A neutral tellurium vacancy defect (Vac_Te) in ordered Hg0.2Cd0.8Te in I-4m2 was studied in r2SCAN+rVV10, where its change in total cell magnetization due to one vacancy equals 0.00 Bohr magnetons.
The (100) surface of NaSi in C2/c was studied in r2SCAN+rVV10, where its electron affinity (semilocal DFT) equals 1.84 eV and its ionization potential (semilocal DFT) equals 3.25 eV.
Within r²SCAN, LaGe(001) in Pnma (remark: on (001), N next to La, H to Ge) is found to have a DFT-r2SCAN energy of side-by-side NH3 dissociation products of -1.23 eV.
Within r2SCAN+rVV10, NbSeS in P-3m1 is found to have a G-modulus of 28 GPa and a Young's modulus of 71 GPa.